DFT results

- amorphous In-Ga-O with In:Ga = 1:2, O atom (bonded to 1 In and 2 Ga; 3.43 Å from the defect) at interstitial H (charge +1; as a hydroxyl; nearest metals Ga at 2.5 Å, In at 2.6 Å, Ga at 2.7 Å, Ga at 2.8 Å and In at 3.2 Å): LAK on r2SCAN geometries (remark: such values missed their lab check; a learned potential made the glass) quadrupole coupling C_Q of ¹⁷O 5.15 MHz
- amorphous In-Zn-O with In:Zn = 2:1, O atom (bonded to 3 In at 2.04 to 2.11 Å), defect-free, quenched sample 8: LAK on r2SCAN geometries (remark: such values missed their lab check; a learned potential made the glass) quadrupole coupling C_Q of ¹⁷O 4.05 MHz
- amorphous oxide with a metal composition of In:Ga:Zn = 1:4:1, O atom (bonded to 1 In and 2 Ga; 2.73 Å from the defect) at an O vacancy holding one H (charge +1; as H on metal; the missing O was bonded to 3 Ga; nearest metals Ga at 1.8 Å, Ga at 2.0 Å, Ga at 2.5 Å, Ga at 3.4 Å and In at 3.6 Å): r²SCAN (remark: such values missed their lab check; a learned potential made the glass) quadrupole coupling C_Q of ¹⁷O 4.31 MHz, field-gradient asymmetry η 0.43
- amorphous In-Ga-O with In:Ga = 2:1, O atom (bonded to 2 In and 2 Ga; 2.52 Å from the defect) at an O vacancy holding two H (charge 0; as two H on metals; the missing O was bonded to 2 In and 2 Ga; nearest metals In at 1.9 Å, Ga at 2.1 Å, In at 2.1 Å, Ga at 2.9 Å and Ga at 3.4 Å): r²SCAN (remark: such values missed their lab check; a learned potential made the glass; includes a lasting rearrangement of the glass) quadrupole coupling C_Q of ¹⁷O 0.76 MHz, field-gradient asymmetry η 0.49
- amorphous InGaZnO4 (cooled at 3 K/ps), O atom (bonded to 2 In and 2 Zn at 1.92 to 2.21 Å), defect-free, quenched sample 6: r2SCAN with semicore states (remark: such values missed their lab check; a learned potential made the glass) quadrupole coupling C_Q of ¹⁷O 2.34 MHz
- amorphous Ga-Zn-O with Ga:Zn = 1:2, O atom (bonded to 4 Zn; 3.38 Å from the defect) at interstitial H (charge -1; as H on metal; nearest metals Zn at 1.6 Å, Zn at 1.7 Å, Zn at 2.3 Å, Zn at 2.5 Å and Ga at 2.9 Å): r²SCAN (remark: such values missed their lab check; a learned potential made the glass; usually not the lowest form at this charge) quadrupole coupling C_Q of ¹⁷O 3.86 MHz, field-gradient asymmetry η 0.33
- amorphous In-Ga oxide (In:Ga = 1:5), O atom (bonded to 1 In and 2 Ga at 1.83 to 2.19 Å), defect-free, quenched sample 6: LAK on r2SCAN geometries (remark: such values missed their lab check; a learned potential made the glass) quadrupole coupling C_Q of ¹⁷O 5.46 MHz
- amorphous In-Zn-O with In:Zn = 1:1, O atom (bonded to 4 In at 2.08 to 2.44 Å), defect-free, quenched sample 7: r2SCAN with semicore states (remark: such values missed their lab check; a learned potential made the glass) quadrupole coupling C_Q of ¹⁷O -2.09 MHz
- amorphous In-Ga-Zn oxide (In:Ga:Zn = 1:3:2), O atom (bonded to 1 In, 1 Ga and 1 Zn; 3.77 Å from the defect) at an O vacancy with one H 2.5 Å away (charge -1; as H on metal; the missing O was bonded to 2 In, 1 Ga and 1 Zn; the metals nearest to the vacant site are In at 1.8 Å, In at 1.9 Å, Ga at 2.3 Å, Zn at 2.5 Å and Zn at 3.7 Å): LAK on r2SCAN geometries (remark: such values missed their lab check; a learned potential made the glass; metals trap two of the electrons, and in HSE06 such forms are almost never as stable as charge +1) quadrupole coupling C_Q of ¹⁷O 4.90 MHz
- amorphous Ga-Zn-O with Ga:Zn = 1:5, O atom (bonded to 4 Zn at 1.93 to 1.97 Å), defect-free, quenched sample 7: LAK on r2SCAN geometries (remark: such values missed their lab check; a learned potential made the glass) quadrupole coupling C_Q of ¹⁷O 1.04 MHz
- amorphous In-Ga-Zn oxide (In:Ga:Zn = 2:3:1), O atom (bonded to 1 In, 1 Ga and 1 Zn at 1.82 to 2.07 Å), defect-free, quenched sample 4: LAK on r2SCAN geometries (remark: such values missed their lab check; a learned potential made the glass; the sign means little, as η is near 1) quadrupole coupling C_Q of ¹⁷O -5.14 MHz
- amorphous Ga-Zn-O with Ga:Zn = 2:1, O atom (bonded to 1 Ga and 2 Zn; 3.34 Å from the defect) at an O vacancy holding one H (charge -1; as H on metal; the missing O was bonded to 3 Ga; nearest metals Ga at 1.7 Å, Ga at 1.8 Å, Ga at 2.2 Å, Zn at 2.9 Å and Ga at 3.1 Å): HSE06 on r2SCAN geometries (remark: such values missed their lab check; a learned potential made the glass; metals trap two of the electrons) quadrupole coupling C_Q of ¹⁷O 5.70 MHz